Q: What does r²SCAN give for an O atom (bonded to 4 In at 2.09 to 2.37 Å) in In2O3 in the amorphous state (pristine, quenched model 7) (remark: such values missed their lab check; a learned potential made the glass)?
A: The C_Q(¹⁷O) is -1.29 MHz and the quadrupole asymmetry parameter η is 0.44.

Q: What does r²SCAN give for an In atom (neighbours O at 2.08, 2.10, 2.12 and 2.15 Å; H at 1.98 Å; nearest metal Zn at 2.82 Å; 1.98 Å from the defect) at an O vacancy holding one H (charge +1; as H on metal; the missing O was bonded to 2 In, 1 Ga and 1 Zn; nearest metals In at 2.0 Å, In at 2.1 Å, Ga at 2.7 Å, Zn at 2.9 Å and Zn at 3.0 Å) in In-Ga-Zn oxide (amorphous, 3:2:1 metal atomic ratio) (remark: not checked against measurements; a learned potential made the glass; without the cell's charged background, about 0.2 eV higher per unit of positive charge; with the core hole its sign may differ)?
A: The initial-state indium 1s core-electron binding energy minus its mean value in the film without defects is -0.10 eV and the change in the atom's initial-state In 1s binding energy on introducing the defect is -0.04 eV.

Task: estimate the r²SCAN result for a pair made of S incorporated on the O sublattice and Zr incorporated on the Si sublattice in low quartz (silica) (net magnetization 1 μB (q = +3), 0 μB (q = +2), metastable geometry for q = +2) (remark: it has rearranged away from the named sites; an unsure charge correction; one vibration describes it poorly; such values missed their lab check).
Answer: effective vibrational energy ħΩ of the charge +3 state along the +3/+2 configuration coordinate 22 meV, Huang–Rhys factor for lattice relaxation after the charge-state change +3 → +2, evaluated in charge state +2 49, effective vibrational energy ħΩ of the charge +2 state along the +3/+2 configuration coordinate 24 meV and luminescence band width at 0 K for capture of an electron by the defect with charge +3 0.50 eV

Task: estimate the r²SCAN result for an O atom (bonded to 2 Ga and 1 Zn; 3.75 Å from the defect) at interstitial H (charge +1; as a hydroxyl; nearest metals Ga at 2.4 Å, Zn at 2.5 Å, Ga at 2.6 Å, Ga at 3.0 Å and Ga at 3.1 Å) in a-Ga-Zn-O (cation ratio Ga:Zn = 2:1) (remark: such values missed their lab check; a learned potential made the glass).
Answer: C_Q(¹⁷O) 5.23 MHz and quadrupole asymmetry parameter η 0.34

Task: estimate the r²SCAN-D4//ωB97X-D3(BJ) result for the gas-phase ligand exchange NiH(tmeda)Cl + BH3 → NiH2(tmeda) + BH2Cl (tmeda: tetramethylethylenediamine) (remark: not checked against measurements; the saddle lies below the separated products; a ground state's spin is unsure).
Answer: singlet TS enthalpy relative to isolated reactants (T = 298 K) -25.4 kJ mol⁻¹

Task: estimate the HSE06-D3//r²SCAN+rVV10 result for Hf(NEtMe)4 adsorbed on chlorinated monoclinic HfO2(-111), with 2.3 terminal Cl and 6.9 bridging Cl per nm² (molecular adsorption, coverage 0.76 nm⁻²) (remark: not checked against measurements).
Answer: binding energy to the surface (negative if bound) -1.10 eV

Task: estimate the r²SCAN+rVV10 result for one O atom on freestanding h-BN monolayer with a 4-atom nanopore (one N and its 3 nearest neighbours missing) (remark: barely checked against measurements).
Answer: atomic binding energy at the strongest binding site (free-atom reference, exothermic positive) 5.32 eV

Q: What does a mean-field microkinetic model on rev-vdW-DF2 (worse than guessing on published processes) give for Ir deposition on an Ir(111) substrate by thermal ALD with sequential exposures to IrCl3 and then CH3CH(CH3)OH (doses: 10 Pa for 2 s then 100 Pa for 10 s, with 5 s purges) (remark: this model missed its lab check; by-products leave only because the model's crowding weakens their binding; unlimited, CVD-like growth from an endless supply of gas, with solid C favoured; growth may be false, as a reactant would probably just condense)?
A: The net Ir growth per cycle at 300 °C is 24 atoms/nm².

Task: estimate the r²SCAN+rVV10 result for one Re atom on free-standing single-layer 1T-PtSe2 with one Pt atom removed (transition-state structure for through-plane migration across the sheet) (remark: the top is a crossing of two electronic states).
Answer: z (mid-plane of the sheet = 0) 2.27 angstrom, QTAIM charge of Re 0.66 e, μ_Re (Hirshfeld) 1.10 μ_B, net magnetic moment (spin) 1 μ_B, d_min(Re–Se) 2.28 angstrom and d_min(Re–Pt) 2.70 angstrom

Q: What does r²SCAN on HSE06 geometries give for Na incorporated on the Al sublattice in AlN (aluminum nitride) (spin-3/2 defect with charge +1 in a roughly C_3v configuration)?
A: The integrated spin density summed over all Al sites is -0.01 electrons, the integrated spin density summed over all N sites is 2.94 electrons and the integrated spin density summed over all Na sites is 0.08 electrons.

Task: estimate the GGA-PBEsol result for the open [11-2] step on the (111) surface of NiSi2 (nickel disilicide) (fluorite-type, no reconstruction, one-trilayer-high step from the (375) vicinal surface, 9.5 Å wide terraces with full Si-Ni-Si termination, edge termination ranked third in stability by PBEsol at the midpoint of the chemical potential range, minimum coordination number 4 (on Ni), Si-deficient by 1 atom per period with respect to the crystal and its terraces, at the Ni site with coordination number 6 within 2.80 Å).
Answer: displacement u⊥ from the bulk lattice site (normal to the vicinal plane, positive outwards) -0.14 angstrom, mean signed deviation of bond lengths from their bulk values -1.8 % and centre of the occupied d band (εd − EF) -2.89 eV

Q: What does rev-vdW-DF2//r²SCAN+rVV10 give for the etch step (*As)2(*AsH)GaCl → the surface without it + GaCl(g) (GaCl leaving; once the site has reacted with 1 HCl) on uncovered GaAs (110) crystal face (cell area 1.35 nm²) (remark: not checked against measurements; it's only for a move to another site)?
A: The reaction energy, products adsorbed (before desorption) is 1.26 eV.

Q: What does PBEsol on r²SCAN+rVV10 geometries give for anatase TiO2 with 1 Er for Ti and 1 interstitial H in 16 formula units (lowest arrangement found, stress-free, space group Pm, the ideal anatase cell's axes a ≤ b) (remark: not checked against measurements)?
A: The ⟨Z*aa⟩ of Ti is 6.26 e, the average Born effective charge of Ti along the b axis is 6.38 e, the Born effective charge along c averaged over all Ti ions is 5.58 e, the ⟨Z*aa⟩ of Er is 3.97 e, the average Born effective charge of Er along the b axis is 4.48 e and the Born effective charge along c averaged over all Er ions is 4.17 e.

Task: estimate the PBEsol ΔSCF on r²SCAN geometries result for Hg incorporated on the Cd sublattice in CdTe (cadmium telluride) (charge 0, atom: Cd with 4 Te at 2.84 Å, 4.6 Å from the defect) (remark: such values missed their lab check, which had only other elements).
Answer: change in cadmium 3d binding energy from its perfect-crystal value -0.01 eV

Q: What does rev-vdW-DF2 give for an ordered monolayer of the carboxylic acid C13H23F3O2 (R-COOH → RCOO* + H*, R = 12,12,12-trifluorododecyl, H* on a surface anion) on rutile TiO2, clean (110) surface (grafting density 3.92 molecules/nm², 3 per simulation cell) (remark: this kind of calculation missed its lab check; sensitive to the slab's thickness; such tilts were far too large; not every molecule is bonded to the surface; protons moved, so the layer isn't quite the equation's product)?
A: The tail tilt ⟨θ⟩ from the surface normal is 42.7 degrees.

Q: What does RPBE//rev-vdW-DF2 give for the reaction COOH* → CO2* + H* on Hf/N-terminated HfN(100)?
A: The forward activation barrier from the adsorbed reactant is 1.29 eV.

Task: estimate the ωB97M-V/SMD//B3LYP-D4 result for the reaction of H3O⁺(aq) with the SiCN model cluster SiF3-N(CH3)2 that hydrolyzes the Si–N bond (with 3 extra explicit water molecules and 1 M etchant, via an associative route) (remark: this method missed its lab check; ωB97M-V's Si-N barriers are far below those from measured etch rates).
Answer: gas-phase electronic contribution to ΔG‡ at 25 °C 62.7 kJ mol⁻¹, implicit solvation contribution to the free energy barrier at 25 °C 21.2 kJ mol⁻¹, ΔZPE‡ at 25 °C -12.9 kJ mol⁻¹, thermal enthalpy part of the Gibbs energy barrier at 25 °C 5.1 kJ mol⁻¹ and contribution of the entropy of activation to ΔG‡ at 25 °C (−TΔS‡) -15.2 kJ mol⁻¹

Q: What does BEEF-vdW on rescaled rev-vdW-DF2 geometries give for P migration (inward) at Mo3Si(110) (Si termination) (P at 1.5 at./nm², from its strongest binding site on the surface to its strongest within 2.15 Å below it) (remark: not checked against measurements; the saddle leads to a state with a displaced host atom)?
A: The ZPE-uncorrected overall barrier is 3.03 eV.

Q: What does HSE06 on r²SCAN geometries give for a Ga atom (bonded to 4 O; 3.65 Å from the defect) at an O vacancy holding one H (charge +1; as H on metal; the missing O was bonded to 2 Ga and 1 Zn; nearest metals Ga at 1.8 Å, Zn at 2.1 Å, Ga at 2.8 Å, Zn at 2.9 Å and Ga at 3.2 Å) in amorphous Ga-Zn oxide (Ga:Zn = 1:1) (remark: such values missed their lab check; a learned potential made the glass)?
A: The ⁷¹Ga quadrupole coupling constant (C_Q) is 12.6 MHz.

Task: estimate the r²SCAN result for cleavage through a sheet of Ta on Mo sites in the (100) plane of Mo [Im-3m] (2.52 Ta per nm² or 1 per 4 primitive cells of the plane, neutral cell, cut between atomic planes 1.58 Å apart) (remark: may be of another magnetic state; r2SCAN probably overstates the clean faces' magnetism).
Answer: largest local moment μ_max for a cleavage gap opened by 2.2 Å without relaxation 0.81 μ_B and maximum atomic moment m_max in the large-separation limit of rigid cleavage 1.02 μ_B

Q: What does rev-vdW-DF2 give for the reaction Ru(PhEt)(chd)(g) + 37/3 O3(g) → Ru(s) + 14 CO2(g) + 9 H2O(g) (PhEt: ethylbenzene, chd: 1,3-cyclohexadiene) (remark: this method missed its lab check, putting depositions too far uphill)?
A: The reaction energy from total electronic energies is -93.01 eV, the free energy change of the reaction at 200 °C, 1 bar of each gas is -99.06 eV, the free energy change of the reaction at 300 °C, 1 bar of each gas is -100.43 eV and the free energy change of the reaction at 400 °C, 1 bar of each gas is -101.78 eV.

Q: What does r²SCAN+rVV10 give for the band of the C-H stretch of CH bonded to two C and Ru (5 modes per cell) at the reacting site after the step O-H* + RuCp2 → O-Ru(C5H5)* + CpH on hydroxylated α-Al2O3(0001), with 15.3 bridging OH per nm² (1.4 nm² cell) (remark: the product may have lower forms)?
A: The mean bond distance of the stretching bonds is 1.082 angstrom and the k∥ (Cartesian, interatomic, along the bond) is 33.2 eV/Å².

Q: What does transition-state theory on RPBE with PBEsol's prefactor give for Mo/Nb(110), single adatom at a close-packed step (remark: the same calculation in r2SCAN+rVV10 missed its lab check on barriers; the adatom is metastable, as it's lower once it enters or rearranges the surface; the slab's magnetism may be an artefact)?
A: The adatom jump rate per path on the terrace at 25 °C is 2.4e+06 s⁻¹, the adatom jump rate per path on the terrace at 100 °C is 3.6e+07 s⁻¹, the adatom jump rate per path on the terrace at 250 °C is 7.9e+08 s⁻¹ and the adatom jump rate per path on the terrace at 400 °C is 4.4e+09 s⁻¹.

Q: What does r²SCAN give for the 48 In atoms in amorphous In-Zn oxide (In:Zn = 2:1) (defect-free, quenched sample 8) (remark: such values missed their lab check, which had only other elements; a learned potential made the glass)?
A: The all-site mean magnitude of C_Q (e²qQ/h) for ¹¹⁵In is 197 MHz, the mean absolute ¹¹⁵In C_Q of the 3 InO4 sites is 266 MHz, the mean absolute ¹¹⁵In C_Q of the 22 InO5 sites is 211 MHz and the mean absolute ¹¹⁵In C_Q of the 23 InO6 sites is 174 MHz.